With DD-PBE0 on HSE06 geometries, we obtain for the vacancy-vacancy pair (V_Ga–V_O) in IGZO [P2/m] (Ga and Zn ordered in rows, charge 0, spin 1/2, on the O site with 2 Ga and 2 Zn at a mean 1.99 Å, about C1 symmetry, nucleus: Ga with 5 O at 1.87 to 2.17 Å, 1.88 Å from the atom with the most spin) an integrated spin magnetization in the atom's Voronoi volume of -0.010 electrons. With HSE06, we obtain for interstitial Ta in monoclinic HfO2 [P21/c] (charge +2, spin 1/2, about C1 symmetry, nucleus: Hf with 7 O at 2.11 to 2.24 Å and 1 Ta at 2.76 Å, 2.76 Å from the atom with the most spin) an integrated spin magnetization in the atom's Voronoi volume of 0.177 electrons, a s contribution to the site's PAW-sphere spin magnetisation of 0.002 electrons, a N_p↑ − N_p↓ in the atom's PAW sphere of 0.006 electrons and a d contribution to the site's PAW-sphere spin magnetisation of 0.131 electrons. With r2SCAN on HSE06 geometries, we obtain for interstitial C in C [Fd-3m] (charge +1, spin 1/2, about D2 symmetry, nucleus: C with 4 C at 1.55 to 1.58 Å, 2.57 Å from the atom with the most spin, mean of 4 alike) an integrated spin magnetization in the atom's Voronoi volume of 0.005 electrons. With r2SCAN on HSE06 geometries, we obtain for the Hf vacancy (V_Hf) in hafnon (hafnium silicate) (charge +2, spin 1, about C2 symmetry, nucleus: Hf with 8 O at 2.04 to 2.39 Å, 2.34 Å from the atom with the most spin, mean of 2 alike) (remark: the state is in doubt) an integrated spin magnetization in the atom's Voronoi volume of -0.010 electrons. Calculations on interstitial Nb in diamond cubic Si [Fd-3m] (charge 0, spin 1/2, about C3v symmetry, nucleus: Nb with 10 Si at 2.45 to 2.81 Å, part of the defect and with the most spin) with PBEsol on HSE06 geometries (remark: sensitive to the k-mesh) yield an integrated spin magnetization in the atom's Voronoi volume of 0.212 electrons. Calculations on a Ge vacancy (V_Ge) in diamond-cubic germanium [Fd-3m] (at the measured lattice, charge -3, spin 1/2, about C1 symmetry, nucleus: Ge with 4 Ge at 2.46 to 2.52 Å, 5.63 Å from the atom with the most spin) with DD-PBE0 on HSE06 geometries (remark: probably depends on the cell's size; sensitive to the k-mesh) yield an integrated spin magnetization in the atom's Voronoi volume of 0.015 electrons. With r2SCAN on HSE06 geometries, we obtain for the F-vacancy pair (F_O–V_Si) in disilicon dinitride oxide [Cmc21] (charge -1, spin 1, about C1 symmetry, nucleus: Si with 1 O at 1.62 Å and 3 N at 1.68 to 1.74 Å, 1.68 Å from the atom with the most spin) an integrated spin magnetization in the atom's Voronoi volume of 0.003 electrons. Calculations on the C-F pair (C_O–F_i) in quartz (silica) [P3221] (charge 0, spin 1/2, about C1 symmetry, nucleus: Si with 3 O at 1.61 Å and 1 C at 1.82 Å, 1.82 Å from the atom with the most spin, mean of 2 alike) with r2SCAN on HSE06 geometries yield an integrated spin magnetization in the atom's Voronoi volume of 0.016 electrons. With HSE06, we obtain for the Mg-O pair (Mg_Si–O_N) in beta-silicon nitride (charge 0, spin 1/2, on the N site with 3 Si at a mean 1.74 Å, about C1 symmetry, nucleus: Si with 4 N at 1.73 to 1.74 Å, 3.34 Å from the atom with the most spin) an integrated spin magnetization in the atom's Voronoi volume of 0.000 electrons, a N_p↑ − N_p↓ in the atom's PAW sphere of -0.001 electrons and a d contribution to the site's PAW-sphere spin magnetisation of 0.001 electrons. Calculations on the vacancy-vacancy pair (V_C–V_C) in 4H-silicon carbide (4H polytype, charge +1, spin 1/2, on the hexagonal site of C and the quasi-cubic site of C, about Cs symmetry, nucleus: Si with 4 C at 1.88 to 1.90 Å, 3.05 Å from the atom with the most spin, mean of 2 alike) with DD-PBE0 on HSE06 geometries yield an integrated spin magnetization in the atom's Voronoi volume of 0.015 electrons. With PBEsol on HSE06 geometries, we obtain for Co on Ga's site in beta-Ga2O3 [C2/m] (charge -1, spin 3/2, on the Ga site with 6 O at a mean 2.00 Å, about Cs symmetry, nucleus: Co with 6 O at 2.00 to 2.18 Å, part of the defect and with the most spin) an integrated spin magnetization in the atom's Voronoi volume of 2.618 electrons. Calculations on a vacancy of Ga next to a vacancy of P in zinc-blende GaP [F-43m] (charge +1, spin 1/2, about Cs symmetry, nucleus: P with 4 Ga at 2.36 to 2.38 Å, 3.84 Å from the atom with the most spin) with r2SCAN on HSE06 geometries yield an integrated spin magnetization in the atom's Voronoi volume of 0.041 electrons.